Calculated properties

an isolated pair of neutral Cs and Ir atoms, lowest electronic state found, relative to the separate atoms by scalar-relativistic ωB97M-V (remark: not checked against measurements; lacks spin-orbit coupling, which matters here) → interatomic potential energy U(r) at r = 1.2 Å 134.3 eV, interatomic potential energy U(r) at r = 1.3 Å 84.93 eV, interatomic potential energy U(r) at r = 1.4 Å 53.47 eV, interatomic potential energy U(r) at r = 1.5 Å 33.22 eV, interatomic potential energy U(r) at r = 1.6 Å 20.11 eV, interatomic potential energy U(r) at r = 1.8 Å 6.258 eV